Computed values

| Crystal | Space group | Case | Theory | Remark | Specific surface energy [J m⁻²] |
|---|---|---|---|---|---|
| IrAsTe | P213 | (001) surface, 9.2 Å film | r2SCAN+rVV10 | - | 1.40 |
| ordered Hg₀.₅Zn₀.₅Te(110) | No. 122 | 6.7 Å film | r²SCAN | - | 0.25 |
| CHf₂Sb(112̄0) | No. 194 | 8.4 Å film | rev-vdW-DF2 | doubtful: it includes the strain energy of another functional's geometry | 2.00 |
| BaRhBiO6 | P312 | (11-20) surface, 10.8 Å film | r²SCAN | doubtful: it includes the strain energy of another functional's geometry | 0.70 |